β-Si$_{3}$N$_{4}$ (0001) with surface densities of 6.0 nm⁻² for OH and 6.0 nm⁻² for NH, Mg atom (bonded to 10 C, and to O of the surface) of intact adsorbed MgCp2, at a coverage of 0.67/nm²
functional: r²SCAN+rVV10
remark: the surface is metastable, as it has a lower form
distance from Mg to its nearest bonded C neighbour: 2.35 Å
max. Mg-C bond distance: 2.51 Å
adsorbate–surface Mg–O bond length: 2.17 Å
height above the topmost non-hydrogen atom of the adsorbate-free surface: 2.2 Å